* Nb(111) surface, 7.5 Å thick layer: LDA average nearest-neighbor distance 2.652 Å, film thickness t from the outermost nuclear positions 5.938 Å, shortest interatomic distance 2.562 Å
* Pb5S2Se2Te(11-20) surface (space group R-3m), 4.3 Å thick layer: PBEsol average nearest-neighbor distance 2.776 Å, film thickness t from the outermost nuclear positions 2.498 Å, shortest interatomic distance 2.700 Å
* NaYBi(001) surface (space group I4/mmm), 8.3 Å thick layer: PBEsol average nearest-neighbor distance 3.299 Å, film thickness t from the outermost nuclear positions 5.719 Å, shortest interatomic distance 3.224 Å
* Pb2TeS (space group R-3m), (11-20) surface, 8.7 Å film: r2SCAN average nearest-neighbor distance 2.822 Å, film thickness t from the outermost nuclear positions 6.947 Å, shortest interatomic distance 2.733 Å
* hcp Ni(10-10) surface (space group P63/mmc), 12.9 Å thick layer: PBE average nearest-neighbor distance 2.452 Å, film thickness t from the outermost nuclear positions 11.26 Å, shortest interatomic distance 2.412 Å
* Mo5As4(110) surface (space group I4/m), 6.8 Å thick layer: PBE average nearest-neighbor distance 2.563 Å, film thickness t from the outermost nuclear positions 4.829 Å, shortest interatomic distance 2.526 Å
* TiIrSi (space group Pnma), (010) surface, 7.7 Å film: PBEsol average nearest-neighbor distance 2.397 Å, film thickness t from the outermost nuclear positions 6.266 Å, shortest interatomic distance 2.292 Å
* BaCuGaP2(100) surface (space group I-4m2), 4.0 Å thick layer: PBE average nearest-neighbor distance 2.464 Å, film thickness t from the outermost nuclear positions 5.100 Å, shortest interatomic distance 2.265 Å